DFT results

At the r2SCAN+rVV10//rev-vdW-DF2 level, the Co(CH<sub>2</sub>CHCH<sub>2</sub>)(CO)<sub>3</sub>* → Co(CH<sub>2</sub>CHCH<sub>2</sub>)(CO)<sub>2</sub>* + CO* step on a mixed Co/Si-terminated CoSi(100) slab carrying 5.1 co-adsorbed I per nm² (1.56 nm² surface supercell) (remark: the same calculation in rev-vdW-DF2 missed its lab check on clean surfaces' barriers; the slab's lower magnetic state isn't used; it binds differently on the clean surface; the clean surface's value is doubtful) shows an energy of the transition state less that on the clean surface, both relative to the gas of 3.25 eV.
At the PBEsol on HSE06 geometries level, the Ir<sub>Ga</sub> defect in zinc-blende GaAs [F-43m, #216] (charge 0, spin 1, about Cs symmetry, nucleus: Ga with 4 As at 2.45 to 2.47 Å, 4.04 Å from the atom with the most spin, mean of 3 alike) (remark: the ground state is unsure; the isotropic part lacks core polarization) shows an isotropic ⁶⁹Ga hyperfine coupling a of 88.0 MHz and an axial ⁶⁹Ga hyperfine coupling b (A∥ = a + 2b) of 2.92 MHz.
At the r2SCAN ΔSCF on r2SCAN+rVV10 geometries level, an N atom (in H7NSi3; bonded to 3 Si) of reacted trisilylamine (split into H7NSi3 (on N) and 2 × H (on Al)) on clean AlN(10-10) slab (at a coverage of 1.08/nm²) (remark: not checked against measurements; other products may be lower) shows a core-level N 1s binding-energy shift (relative to N bonded to 3 Si in gaseous SiH3(NSi2H6)) of -0.86 eV, an initial-state part of the N 1s shift (relative to N bonded to 3 Si in gaseous SiH3(NSi2H6)) of 0.49 eV and a final-state (screening) part of the N 1s shift (relative to N bonded to 3 Si in gaseous SiH3(NSi2H6)) of -1.35 eV.
At the r2SCAN with semicore states level, an O atom (bonded to 4 In at 2.09 to 2.24 Å) in amorphous In-Ga-Zn oxide (In:Ga:Zn = 10:1:1) (defect-free, quenched sample 6) (remark: such values missed their lab check; a learned potential made the glass) shows a quadrupole coupling C_Q of ¹⁷O of 3.25 MHz.
At the DD-r2SCAN level, Be on B's site next to a vacancy of N in BN [F-43m] (in its lowest form at each charge) (remark: not checked against measurements) shows a lowest principal value of the elastic dipole (positive if it expands the crystal) (charge 0) of -1.6 eV, a middle principal value of the elastic dipole (positive if it expands the crystal) (charge 0) of 2.6 eV and a highest principal value of the elastic dipole (positive if it expands the crystal) (charge 0) of 2.6 eV.
According to LAK on r2SCAN geometries, a Ga atom (bonded to 5 O; 3.01 Å from the defect) at an O vacancy holding two H (charge 0; as two H on metals; the missing O was bonded to 2 In and 1 Ga; nearest metals Ga at 1.7 Å, In at 2.2 Å, In at 2.2 Å, In at 3.6 Å and Ga at 3.7 Å) in amorphous InGaO_x (In/Ga = 1/1) (remark: such values missed their lab check; a learned potential made the glass) has a quadrupole coupling C_Q of ⁷¹Ga of 9.3 MHz.
At the harmonic transition-state theory on RPBE//rev-vdW-DF2 level, the surface reaction N<sub>2</sub>H<sub>4</sub>* → NH<sub>2</sub>NH* + H* over Mo(110) in the presence of 2.3 adsorbed acac groups per nm² (1.75 nm² cell, acac: acetylacetonate) (remark: the layer has a lower arrangement that the search missed; any barrier to entering the layer is left out) shows a log10 of the reaction probability per collision from the gas (300 °C, if the layer doesn't block it) of -7.4.
According to DD-PBE0 on r2SCAN geometries, rhodium interstitial in amorphous GeO<sub>2</sub> (charge state +3, E<sub>F</sub> at midgap, averaged over the lowest-energy site of each cell) (remark: not checked against measurements; a learned potential made the glass) has a solution energy (against a free Rh atom) of -1.41 eV.
At the DD-PBE0 on HSE06 geometries level, Au on Si's site next to interstitial Fe in diamond cubic Si [Fd-3m] (charge -1, spin 2, about Cs symmetry, nucleus: Si with 4 Si at 2.36 Å, 6.05 Å from the atom with the most spin, mean of 2 alike) (remark: the ground state is unsure; the isotropic part lacks core polarization) shows an isotropic ²⁹Si hyperfine coupling a of -5.43 MHz and an axial ²⁹Si hyperfine coupling b (A∥ = a + 2b) of -0.60 MHz.
According to RPBE//rev-vdW-DF2, the reaction Al(CH3CH(CH2)CH3)(Cp)* → Al(Cp)* + CH3CH(CH2)CH3* on Al/Ru-terminated RuAl(110) (remark: this method puts whole depositions too far uphill; an adsorbate's ring lies on the surface, and has nearly left its metal) has a reaction energy (each species adsorbed separately) of 0.49 eV.
At the PBE0-D3(BJ)/SMD//B3LYP-D4 with no outer waters level, the aqueous equilibrium [Bi(H2O)8]³⁺ + C10H12N2O8⁴⁻ ⇌ [Bi(C10H12N2O8)(H2O)2]⁻ + 6 H2O (ligand, in any protonation state: ethylenediaminetetraacetate) (remark: the same calculation in ωB97M-V/SMD missed its lab check; the method's mean absolute error on like measurements is 10.0 log units) shows a log10 of the binding constant at 25 °C of 59.6.
According to r2SCAN with HSE06 band edges, Be on Y's site in YAl3N4 [Cm] (an ordered alloy) (remark: a charge may not be stable; this method missed its lab check on levels) has a zero phonon line (electron capture at charge 0) of 2.13 eV, a relaxation energy (electron capture at charge 0) of 0.90 eV, a mean phonon energy (electron capture at charge 0) of 72 meV, a lower bound on the Huang Rhys factor (electron capture at charge 0) of 12.5, a classical barrier to nonradiative capture (electron capture at charge 0) of 0.42 eV and an emission width at 300 K (electron capture at charge 0) of 0.64 eV.